Compound, Symmetry, Theory, Result
Au1 Sn1 V6, "Amm2, no. 38", r2SCAN, ω_p 1.92 eV; √⟨v_F²⟩ 1.81 ×10⁵ m/s; figure of merit ρ_0λ 26.7 ×10⁻¹⁶ Ω m²; smallest principal plasma frequency 1.58 eV; highest plasma frequency ω_p in any direction 2.18 eV; best-axis ρλ 21.2 ×10⁻¹⁶ Ω m²
Bi1 Mg3, "I4/mmm, no. 139", r2SCAN, ω_p 7.04 eV; √⟨v_F²⟩ 11.3 ×10⁵ m/s; figure of merit ρ_0λ 11.5 ×10⁻¹⁶ Ω m²; smallest principal plasma frequency 6.58 eV; highest plasma frequency ω_p in any direction 7.89 eV; best-axis ρλ 9.53 ×10⁻¹⁶ Ω m²
Ti4NiRu, P4/mmm, r2SCAN, ω_p 4.05 eV; √⟨v_F²⟩ 3.50 ×10⁵ m/s; figure of merit ρ_0λ 11.1 ×10⁻¹⁶ Ω m²; smallest principal plasma frequency 2.94 eV; highest plasma frequency ω_p in any direction 4.50 eV; best-axis ρλ 9.13 ×10⁻¹⁶ Ω m²
Cr2Rh8Zn, C2/m, r2SCAN, ω_p 2.85 eV; √⟨v_F²⟩ 2.15 ×10⁵ m/s; figure of merit ρ_0λ 14.1 ×10⁻¹⁶ Ω m²; smallest principal plasma frequency 2.53 eV; highest plasma frequency ω_p in any direction 3.02 eV; best-axis ρλ 12.1 ×10⁻¹⁶ Ω m²
In1 P2 S3 Sc6, "C2/m, no. 12", r2SCAN, ω_p 3.15 eV; √⟨v_F²⟩ 4.68 ×10⁵ m/s; figure of merit ρ_0λ 24.1 ×10⁻¹⁶ Ω m²; smallest principal plasma frequency 2.86 eV; highest plasma frequency ω_p in any direction 3.32 eV; best-axis ρλ 21.7 ×10⁻¹⁶ Ω m²
Ag2 Ca1 Ga4 Y1, "Amm2, no. 38", r2SCAN, ω_p 3.63 eV; √⟨v_F²⟩ 6.11 ×10⁵ m/s; figure of merit ρ_0λ 24.6 ×10⁻¹⁶ Ω m²; smallest principal plasma frequency 3.13 eV; highest plasma frequency ω_p in any direction 3.92 eV; best-axis ρλ 20.9 ×10⁻¹⁶ Ω m²
Mg5Au4Zn, P4/mmm, r2SCAN, ω_p 7.84 eV; √⟨v_F²⟩ 12.4 ×10⁵ m/s; figure of merit ρ_0λ 10.3 ×10⁻¹⁶ Ω m²; smallest principal plasma frequency 7.54 eV; highest plasma frequency ω_p in any direction 7.99 eV; best-axis ρλ 9.94 ×10⁻¹⁶ Ω m²
Ag1 In4 Mg1 Se8, "R3m, no. 160", r2SCAN+rVV10, ω_p 1.49 eV; √⟨v_F²⟩ 1.62 ×10⁵ m/s; figure of merit ρ_0λ 39.2 ×10⁻¹⁶ Ω m²; smallest principal plasma frequency 1.42 eV; highest plasma frequency ω_p in any direction 1.52 eV; best-axis ρλ 38.9 ×10⁻¹⁶ Ω m²
rhodium diphosphide, "Pnnm, no. 58", r2SCAN, ω_p 3.67 eV; √⟨v_F²⟩ 5.23 ×10⁵ m/s; figure of merit ρ_0λ 19.6 ×10⁻¹⁶ Ω m²; smallest principal plasma frequency 3.12 eV; highest plasma frequency ω_p in any direction 4.43 eV; best-axis ρλ 13.3 ×10⁻¹⁶ Ω m²
Co14 Fe1 Ir1, "Amm2, no. 38", r2SCAN, ω_p 4.83 eV; √⟨v_F²⟩ 3.88 ×10⁵ m/s; figure of merit ρ_0λ 11.2 ×10⁻¹⁶ Ω m²; smallest principal plasma frequency 4.78 eV; highest plasma frequency ω_p in any direction 4.89 eV; best-axis ρλ 10.6 ×10⁻¹⁶ Ω m²
Mo1 Ta3 Ti1, "Cm, no. 8", r2SCAN, ω_p 4.75 eV; √⟨v_F²⟩ 3.83 ×10⁵ m/s; figure of merit ρ_0λ 9.05 ×10⁻¹⁶ Ω m²; smallest principal plasma frequency 4.44 eV; highest plasma frequency ω_p in any direction 5.01 eV; best-axis ρλ 8.24 ×10⁻¹⁶ Ω m²
Cs2 F12 Hg3 Y1, "R-3m, no. 166", r2SCAN, ω_p 1.32 eV; √⟨v_F²⟩ 2.86 ×10⁵ m/s; figure of merit ρ_0λ 81.3 ×10⁻¹⁶ Ω m²; smallest principal plasma frequency 0.04 eV; highest plasma frequency ω_p in any direction 1.61 eV; best-axis ρλ 54.2 ×10⁻¹⁶ Ω m²
Ca1 Co4 P4 Y1, "P4/mmm, no. 123", r2SCAN, ω_p 3.97 eV; √⟨v_F²⟩ 4.70 ×10⁵ m/s; figure of merit ρ_0λ 15.4 ×10⁻¹⁶ Ω m²; smallest principal plasma frequency 3.78 eV; highest plasma frequency ω_p in any direction 4.33 eV; best-axis ρλ 12.9 ×10⁻¹⁶ Ω m²
Pd5 Se4, "P2₁/c, no. 14", r2SCAN, ω_p 2.73 eV; √⟨v_F²⟩ 3.69 ×10⁵ m/s; figure of merit ρ_0λ 25.9 ×10⁻¹⁶ Ω m²; smallest principal plasma frequency 2.49 eV; highest plasma frequency ω_p in any direction 2.91 eV; best-axis ρλ 23.1 ×10⁻¹⁶ Ω m²
Au10 In1 Sr1, "Pmmm, no. 47", r2SCAN, ω_p 4.68 eV; √⟨v_F²⟩ 7.26 ×10⁵ m/s; figure of merit ρ_0λ 17.8 ×10⁻¹⁶ Ω m²; smallest principal plasma frequency 4.02 eV; highest plasma frequency ω_p in any direction 5.56 eV; best-axis ρλ 14.4 ×10⁻¹⁶ Ω m²
YZn3Ga2, Immm, r2SCAN, ω_p 3.82 eV; √⟨v_F²⟩ 6.77 ×10⁵ m/s; figure of merit ρ_0λ 25.5 ×10⁻¹⁶ Ω m²; smallest principal plasma frequency 3.32 eV; highest plasma frequency ω_p in any direction 4.18 eV; best-axis ρλ 20.4 ×10⁻¹⁶ Ω m²
Ge1 In1 N2 Zr4, "P-6m2, no. 187", r2SCAN, ω_p 4.20 eV; √⟨v_F²⟩ 5.17 ×10⁵ m/s; figure of merit ρ_0λ 16.0 ×10⁻¹⁶ Ω m²; smallest principal plasma frequency 2.73 eV; highest plasma frequency ω_p in any direction 4.77 eV; best-axis ρλ 12.9 ×10⁻¹⁶ Ω m²
Ge6 Ir1 Pt1 S2, "P-1, no. 2", r2SCAN, ω_p 2.93 eV; √⟨v_F²⟩ 4.45 ×10⁵ m/s; figure of merit ρ_0λ 27.6 ×10⁻¹⁶ Ω m²; smallest principal plasma frequency 2.09 eV; highest plasma frequency ω_p in any direction 3.53 eV; best-axis ρλ 19.0 ×10⁻¹⁶ Ω m²
Sr2RuPdN, P4/mmm, r2SCAN, ω_p 4.58 eV; √⟨v_F²⟩ 5.34 ×10⁵ m/s; figure of merit ρ_0λ 13.5 ×10⁻¹⁶ Ω m²; smallest principal plasma frequency 3.44 eV; highest plasma frequency ω_p in any direction 6.27 eV; best-axis ρλ 8.32 ×10⁻¹⁶ Ω m²
As1 P3 Pd4 Sr2, "P-4m2, no. 115", r2SCAN, ω_p 4.06 eV; √⟨v_F²⟩ 4.95 ×10⁵ m/s; figure of merit ρ_0λ 17.1 ×10⁻¹⁶ Ω m²; smallest principal plasma frequency 2.40 eV; highest plasma frequency ω_p in any direction 4.67 eV; best-axis ρλ 13.0 ×10⁻¹⁶ Ω m²
Eu3 In1 O1, "Pm-3m, no. 221", r2SCAN+rVV10, ω_p 2.71 eV; √⟨v_F²⟩ 1.86 ×10⁵ m/s; figure of merit ρ_0λ 19.6 ×10⁻¹⁶ Ω m²; spin polarization of the current -79 %
Ba3Ag2Au4, C2/m, r2SCAN, ω_p 3.64 eV; √⟨v_F²⟩ 7.05 ×10⁵ m/s; figure of merit ρ_0λ 27.0 ×10⁻¹⁶ Ω m²; smallest principal plasma frequency 2.82 eV; highest plasma frequency ω_p in any direction 4.08 eV; best-axis ρλ 22.0 ×10⁻¹⁶ Ω m²
Ag8 Ca3 Ga3, "Immm, no. 71", r2SCAN, ω_p 4.65 eV; √⟨v_F²⟩ 6.15 ×10⁵ m/s; figure of merit ρ_0λ 15.4 ×10⁻¹⁶ Ω m²; smallest principal plasma frequency 3.95 eV; highest plasma frequency ω_p in any direction 5.21 eV; best-axis ρλ 12.3 ×10⁻¹⁶ Ω m²
Al3 La1 Pt2, "C2/m, no. 12", r2SCAN, ω_p 3.70 eV; √⟨v_F²⟩ 4.75 ×10⁵ m/s; figure of merit ρ_0λ 18.2 ×10⁻¹⁶ Ω m²; smallest principal plasma frequency 2.81 eV; highest plasma frequency ω_p in any direction 4.99 eV; best-axis ρλ 10.7 ×10⁻¹⁶ Ω m²
Fe2 Ga1 Rh1, "F-43m, no. 216", r2SCAN, ω_p 5.37 eV; √⟨v_F²⟩ 4.20 ×10⁵ m/s; figure of merit ρ_0λ 9.30 ×10⁻¹⁶ Ω m²; spin polarization of the current 54 %
Cu3 S3 Tl1, "Pm-3n, no. 223", r2SCAN, ω_p 2.66 eV; √⟨v_F²⟩ 2.76 ×10⁵ m/s; figure of merit ρ_0λ 22.7 ×10⁻¹⁶ Ω m²
SrRhAl9, P63/mmc, r2SCAN, ω_p 3.98 eV; √⟨v_F²⟩ 5.48 ×10⁵ m/s; figure of merit ρ_0λ 19.2 ×10⁻¹⁶ Ω m²; smallest principal plasma frequency 3.97 eV; highest plasma frequency ω_p in any direction 4.00 eV; best-axis ρλ 19.0 ×10⁻¹⁶ Ω m²
Co2 Ga1 Sr1, "R-3m, no. 166", r2SCAN, ω_p 4.42 eV; √⟨v_F²⟩ 6.61 ×10⁵ m/s; figure of merit ρ_0λ 18.3 ×10⁻¹⁶ Ω m²; smallest principal plasma frequency 0.72 eV; highest plasma frequency ω_p in any direction 5.39 eV; best-axis ρλ 12.4 ×10⁻¹⁶ Ω m²
Pd3 Pt1 Se8, "R-3m, no. 166", r2SCAN+rVV10, ω_p 1.51 eV; √⟨v_F²⟩ 3.33 ×10⁵ m/s; figure of merit ρ_0λ 73.8 ×10⁻¹⁶ Ω m²; smallest principal plasma frequency 1.47 eV; highest plasma frequency ω_p in any direction 1.59 eV; best-axis ρλ 64.1 ×10⁻¹⁶ Ω m²
Ni9 Si2 Ti1, "P4/mmm, no. 123", r2SCAN, ω_p 2.13 eV; √⟨v_F²⟩ 2.06 ×10⁵ m/s; figure of merit ρ_0λ 26.3 ×10⁻¹⁶ Ω m²; smallest principal plasma frequency 2.09 eV; highest plasma frequency ω_p in any direction 2.15 eV; best-axis ρλ 26.2 ×10⁻¹⁶ Ω m²
Y2Cu3Al5, Ibam, r2SCAN, ω_p 4.23 eV; √⟨v_F²⟩ 5.78 ×10⁵ m/s; figure of merit ρ_0λ 17.1 ×10⁻¹⁶ Ω m²; smallest principal plasma frequency 4.01 eV; highest plasma frequency ω_p in any direction 4.44 eV; best-axis ρλ 16.3 ×10⁻¹⁶ Ω m²
Pd3 Pt1 Sb4 Sr2, "P-4m2, no. 115", r2SCAN, ω_p 3.97 eV; √⟨v_F²⟩ 5.67 ×10⁵ m/s; figure of merit ρ_0λ 19.5 ×10⁻¹⁶ Ω m²; smallest principal plasma frequency 2.24 eV; highest plasma frequency ω_p in any direction 4.59 eV; best-axis ρλ 15.0 ×10⁻¹⁶ Ω m²